r2SCAN+rVV10 with HSE06 band edges predicts that orthorhombic Ca2Si(100) on 4H SiC(10-10) has a valence band discontinuity ΔE_v (positive if higher in Ca2Si) of 0.891 eV and a conduction band discontinuity ΔE_c (positive if higher in Ca2Si) of -1.57 eV.
r2SCAN+rVV10 gives cubic ThRh3(110) on top of orthorhombic LaYO3(100) (remark: this method failed a lab check: work of separation) a work of separation W_sep of 2.25 J m⁻².
r2SCAN+rVV10 with HSE06 band edges gives the cubic TiN(100)/orthorhombic YF3(010) interface (remark: this method failed a lab check: a barrier's change between two metals on one substrate) an n-type Schottky barrier height of 2.31 eV and a p-type Schottky barrier height of 8.01 eV.
r2SCAN with HSE06 band edges predicts that TiV on amorphous ZrO2 (remark: a learned potential made the glass; doubtful) has a p-type Schottky barrier height of 4.06 eV.
r2SCAN predicts that Ga2InN3 (Cmc2_1, no. 36) has a theoretical band gap of 1.39 eV.
r2SCAN+rVV10 predicts that 1L-MgBr2/1L-BiITe has an interlayer adhesion energy of 9.47 meV/Å^2, a vertical distance between the layers of 3.69 angstrom and an interface dipole potential step of -0.0819 eV.
r2SCAN gives PbSc3N (Pm-3m, no. 221) a bulk modulus K of 111 GPa.
r2SCAN+rVV10 with HSE06 band edges gives cubic Na2Se(110) on cubic ZnSe(110) a valence band discontinuity ΔE_v (positive if higher in Na2Se) of -0.565 eV and a conduction band discontinuity ΔE_c (positive if higher in Na2Se) of 0.0410 eV.